DFT results

orthorhombic Hf$_{5}$C$_{4}$N(010) surface (space group Immm), 4.6-Å-thick slab by r²SCAN+SOC → WF 2.7 eV
tetragonal TiPtAu (space group I4mm), neutral platinum vacancy, supercell size: 27 atoms by DFT-r2SCAN → average outward relaxation of the first-neighbor shell around the defect -0.056 Å, largest atomic shift in the host crystal 0.214 Å
HfGe2SiO8 (space group Immm) by DFT-PBEsol → V/N 10 Å^3/atom
cubic Ba$_{2}$MgSbO$_{6}$ (space group Fm$\bar{3}$m) by DFT-HSE06 → electronic DOS in a window of about ±0.4 eV centered on the Fermi energy 0.569 states/eV per atom
cubic ScRhCuAl(110) surface (space group F$\bar{4}$3m), 8.7-Å-thick slab by SG4 (remark: doubtful: it includes the strain energy of another functional's geometry) → γ$_{surf}$ 1.6 J/m2
monoclinic Nb$_{10}$AgAu (space group C2/m) by DFT-r2SCAN → V/N 18 Å^3/atom
hexagonal Ti$_{4}$AlSiN$_{2}$ (space group P$\bar{6}$m2), neutral nitrogen vacancy, 32-atom supercell, elemental reference states by DFT-PBEsol → defect formation enthalpy ΔH$_{f}$ 4.7 eV
tetragonal Pd$_{2}$InAl (space group P4/mmm) by DFT-r2SCAN → V/N 16 Å^3/atom
orthorhombic LaCoGe$_{2}$(001) surface (space group Cmcm), 10.5-Å-thick slab by DFT (LDA) (remark: doubtful) → WF 4.0 eV
hexagonal Nb$_{2}$ZnAl$_{3}$ (space group P6$_{3}$/mmc), lithium substituting for zinc, substituted fraction x = 1/6 by DFT-r2SCAN → electronic DOS in a window of about ±0.4 eV centered on the Fermi energy 0.338 states/eV per atom
tetragonal LaCuAlSi$_{2}$(100) surface (space group I$\bar{4}$m2), 4.1-Å-thick slab by DFT-PBEsol → γ$_{surf}$ 1.3 J/m2
trigonal Ni$_{2}$Au$_{3}$CuSn$_{6}$(11$\bar{2}$0) surface (space group P$\bar{3}$1m), 10.7-Å-thick slab by DFT-HSE06 → theoretical bandgap energy 0.0 eV
Ca3Ga2Ge2 (space group Immm), (010) surface, 8.9 Å film by DFT-HSE06 → theoretical bandgap energy 0.0 eV
triclinic Pb$_{4}$O$_{7}$Br (space group P1), middle dopant–dopant configuration by DFT-PBEsol (remark: doubtful) → pair association energy (negative favors association) -0.044 eV
KNbO3 (space group P4mm), Cs substituting for K, 1 in 8 by DFT-HSE06 → theoretical largest energy gap near the Fermi level 2.890 eV, theoretical occupied-unoccupied gap 2.890 eV
cubic CoIn$_{4}$ (space group Pm$\bar{3}$m) by mBEEF → enthalpy of formation 0.1 eV/atom